Cd3BeSe4 in R3m | HSE06 hybrid DFT | Θ_D (elastic) 202.6 K